We ran r²SCAN on the BaGa₄O₇ (101̄0) surface (space group P6₃/m) (top layer BaGa₂O₄, then Ga₄O₆) and found that its shift of the outer Ba atoms toward the vacuum, relative to the slab midplane is -0.03 Å, its shift of the outer Ga atoms toward the vacuum, relative to the slab midplane is -0.26 Å and its shift of the outer O atoms toward the vacuum, relative to the slab midplane is 0.06 Å.